Simulation summary

According to r2SCAN+rVV10, Ge5Te6 in R-3m has an absorption of a small sphere in water (400 to 700 nm) of 7.2 μm²/μm³ and an absorption of a small sphere in water (700 to 1350 nm) of 3.0 μm²/μm³.
At the DFT-r2SCAN level, LaYPS in No. 160 shows an absorption of a small sphere in water (400 to 700 nm) of 8.6 μm²/μm³ and an absorption of a small sphere in water (700 to 1350 nm) of 29 μm²/μm³.
At the DFT-r2SCAN level, YZn3Ga2 in No. 12 shows an absorption of a small sphere in water (400 to 700 nm) of 10 μm²/μm³ and an absorption of a small sphere in water (700 to 1350 nm) of 4.0 μm²/μm³.
According to DFT-r2SCAN, NiIr2Zn5 in I4/mmm has an absorption of a small sphere in water (400 to 700 nm) of 24 μm²/μm³ and an absorption of a small sphere in water (700 to 1350 nm) of 4.3 μm²/μm³.
At the DFT-r2SCAN level, MgIr2Sn in No. 123 shows an absorption of a small sphere in water (400 to 700 nm) of 17 μm²/μm³ and an absorption of a small sphere in water (700 to 1350 nm) of 7.1 μm²/μm³.
According to DFT-r2SCAN, ZrPd5Au6 in Cmmm has an absorption of a small sphere in water (400 to 700 nm) of 14 μm²/μm³ and an absorption of a small sphere in water (700 to 1350 nm) of 4.7 μm²/μm³.
At the DFT-r2SCAN level, PaTcSiH2 in No. 63 shows an absorption of a small sphere in water (400 to 700 nm) of 16 μm²/μm³ and an absorption of a small sphere in water (700 to 1350 nm) of 4.8 μm²/μm³.
According to DFT-r2SCAN, NiPtZn2 in No. 139 has an absorption of a small sphere in water (400 to 700 nm) of 18 μm²/μm³ and an absorption of a small sphere in water (700 to 1350 nm) of 5.2 μm²/μm³.
At the DFT-r2SCAN level, Sc6Cu5Ge in No. 71 shows an absorption of a small sphere in water (400 to 700 nm) of 20 μm²/μm³ and an absorption of a small sphere in water (700 to 1350 nm) of 9.9 μm²/μm³.
At the DFT-r2SCAN level, LaAgAuGe2 in No. 119 shows an absorption of a small sphere in water (400 to 700 nm) of 15 μm²/μm³ and an absorption of a small sphere in water (700 to 1350 nm) of 7.0 μm²/μm³.
According to DFT-r2SCAN, AgZn8Ga2 in No. 12 has an absorption of a small sphere in water (400 to 700 nm) of 6.6 μm²/μm³ and an absorption of a small sphere in water (700 to 1350 nm) of 1.6 μm²/μm³.
At the DFT-r2SCAN level, Au2AgIn in No. 225 shows an absorption of a small sphere in water (400 to 700 nm) of 16 μm²/μm³ and an absorption of a small sphere in water (700 to 1350 nm) of 2.8 μm²/μm³.
At the DFT-r2SCAN level, Sr2Mg15In2 in R-3m shows an absorption of a small sphere in water (400 to 700 nm) of 9.0 μm²/μm³ and an absorption of a small sphere in water (700 to 1350 nm) of 2.4 μm²/μm³.
At the DFT-r2SCAN level, HfCoZnAl in F-43m shows an absorption of a small sphere in water (400 to 700 nm) of 11 μm²/μm³ and an absorption of a small sphere in water (700 to 1350 nm) of 3.4 μm²/μm³.
According to DFT-r2SCAN, NbVC2 in No. 166 has an absorption of a small sphere in water (400 to 700 nm) of 13 μm²/μm³ and an absorption of a small sphere in water (700 to 1350 nm) of 6.9 μm²/μm³.
According to r2SCAN+rVV10, La3BiNTe in P21/m has an absorption of a small sphere in water (400 to 700 nm) of 11 μm²/μm³ and an absorption of a small sphere in water (700 to 1350 nm) of 6.2 μm²/μm³.
According to DFT-r2SCAN, ScPt2Al2 in No. 11 has an absorption of a small sphere in water (400 to 700 nm) of 17 μm²/μm³ and an absorption of a small sphere in water (700 to 1350 nm) of 4.9 μm²/μm³.
At the DFT-r2SCAN level, La3Au2In3 in No. 189 shows an absorption of a small sphere in water (400 to 700 nm) of 21 μm²/μm³ and an absorption of a small sphere in water (700 to 1350 nm) of 5.0 μm²/μm³.
According to DFT-r2SCAN, ZrCu8In3 in No. 160 has an absorption of a small sphere in water (400 to 700 nm) of 14 μm²/μm³ and an absorption of a small sphere in water (700 to 1350 nm) of 2.8 μm²/μm³.
At the DFT-r2SCAN level, Ti3Ir2Si3 in No. 63 shows an absorption of a small sphere in water (400 to 700 nm) of 13 μm²/μm³ and an absorption of a small sphere in water (700 to 1350 nm) of 4.3 μm²/μm³.
According to DFT-r2SCAN, In11Sn in No. 191 has an absorption of a small sphere in water (400 to 700 nm) of 3.2 μm²/μm³ and an absorption of a small sphere in water (700 to 1350 nm) of 0.92 μm²/μm³.
At the DFT-r2SCAN level, Au4InGaBi2 in No. 10 shows an absorption of a small sphere in water (400 to 700 nm) of 10 μm²/μm³ and an absorption of a small sphere in water (700 to 1350 nm) of 1.6 μm²/μm³.
According to DFT-r2SCAN, IrB in No. 187 has an absorption of a small sphere in water (400 to 700 nm) of 12 μm²/μm³ and an absorption of a small sphere in water (700 to 1350 nm) of 5.0 μm²/μm³.
According to DFT-r2SCAN, Zr2Rh2Ag in No. 127 has an absorption of a small sphere in water (400 to 700 nm) of 14 μm²/μm³ and an absorption of a small sphere in water (700 to 1350 nm) of 6.4 μm²/μm³.
At the DFT-r2SCAN level, ZrBe in No. 63 shows an absorption of a small sphere in water (400 to 700 nm) of 20 μm²/μm³ and an absorption of a small sphere in water (700 to 1350 nm) of 6.5 μm²/μm³.
According to DFT-r2SCAN, LaAg2Sn2 in No. 12 has an absorption of a small sphere in water (400 to 700 nm) of 15 μm²/μm³ and an absorption of a small sphere in water (700 to 1350 nm) of 5.2 μm²/μm³.
According to DFT-r2SCAN, La2HfZrPt2 in No. 72 has an absorption of a small sphere in water (400 to 700 nm) of 18 μm²/μm³ and an absorption of a small sphere in water (700 to 1350 nm) of 6.1 μm²/μm³.
At the DFT-r2SCAN level, La5Sn3Br in No. 193 shows an absorption of a small sphere in water (400 to 700 nm) of 17 μm²/μm³ and an absorption of a small sphere in water (700 to 1350 nm) of 5.8 μm²/μm³.
According to r2SCAN+rVV10, CuIn2Te4 in No. 12 has an absorption of a small sphere in water (400 to 700 nm) of 10 μm²/μm³ and an absorption of a small sphere in water (700 to 1350 nm) of 6.9 μm²/μm³.
At the DFT-r2SCAN level, Lu2NS in No. 194 shows an absorption of a small sphere in water (400 to 700 nm) of 19 μm²/μm³ and an absorption of a small sphere in water (700 to 1350 nm) of 13 μm²/μm³.
At the DFT-r2SCAN level, Ni5AlSi2 in No. 55 shows an absorption of a small sphere in water (400 to 700 nm) of 22 μm²/μm³ and an absorption of a small sphere in water (700 to 1350 nm) of 5.7 μm²/μm³.
According to DFT-r2SCAN, CeB2C in R-3m has an absorption of a small sphere in water (400 to 700 nm) of 17 μm²/μm³ and an absorption of a small sphere in water (700 to 1350 nm) of 5.6 μm²/μm³.